clean (110) surface of molybdenum, reaction Mo(MeCp)(CO)2(NO) → O* + C8H7MoNO2* (Mo(MeCp)(CO)2(NO) = dicarbonyl(methylcyclopentadienyl)(nitrosyl)molybdenum) at a full inhibitor layer of butanethiol (bound by BuSH → C4H9S* + ½ H2; 5.9 per nm²), less one molecule per cell,, 1.54 nm² cell; r2SCAN+rVV10 (remark: not checked against measurements; the inhibitors move aside, over an unknown barrier); ΔE, separated reactants → adsorbed products -4.69 eV
dissociation of adsorbed AlH(CH3)I into adsorbed AlHI and CH3 on the Al-terminated Al3Ti(110) surface; r2SCAN+rVV10//rev-vdW-DF2 (remark: this method puts whole depositions too far uphill); reaction energy for separately adsorbed reactants and products 0.49 eV
a-HfO2 with a surface OH coverage of 6.7 per nm², reaction O-H* + Hf(OtBu)4 → O-Hf(OtBu)3* + tBuOH (Hf(OtBu)4 = tetrakis(tert-butoxo)hafnium) at a full inhibitor layer of aniline (bound by aniline + OH* → C6H6N* + H2O; 4.2 per nm²), 1.19 nm² cell; rev-vdW-DF2//r2SCAN+rVV10 (remark: not checked against measurements; a surface atom is drawn up, over an unknown barrier; one patch of a glass that a learned potential made; the separated products may be too high); reaction energy from the separated reactants to the separated products 0.99 eV
reaction Co(CH3NC(CH3)NCH2)(Me-amd)* → Co(Me-amd)* + CH3NC(CH3)NCH2* on Co(0001), Me-amd: N,N'-dimethylacetamidinate; r2SCAN+rVV10//rev-vdW-DF2 (remark: this method puts whole depositions too far uphill; its magnetic state may differ from rev-vdW-DF2's); reaction energy for separately adsorbed reactants and products -0.26 eV
a-Al2O3 with a surface OH coverage of 7.2 per nm², reaction [C2H5O]* + MoO2Cl2 → Cl* + [C2H5O]MoO2Cl at a full inhibitor layer of ethanol (bound by EtOH + OH* → C2H5O* + H2O; 5.4 per nm²), 1.11 nm² cell; ωB97M-V//r2SCAN+rVV10 (remark: not checked against measurements; one patch of a glass that a learned potential made; the separated products may be too high; the slab has a lower form); reaction energy from the separated reactants to the separated products -0.07 eV
H2O_ad → OH_ad + H_ad on TiSi2(021) (C49 phase, Si termination, axes b > c > a); rev-vdW-DF2 (remark: not checked against measurements); reaction energy for separately adsorbed reactants and products -1.35 eV
the reaction CNH* → CN* + H* on Al/Co-terminated CoAl(110); RPBE//rev-vdW-DF2 (remark: not checked against measurements); reaction energy for separately adsorbed reactants and products -0.39 eV
HCN* → CN* + H* on Rh(211); RPBE//rev-vdW-DF2 (remark: not checked against measurements); reaction energy for separately adsorbed reactants and products -0.38 eV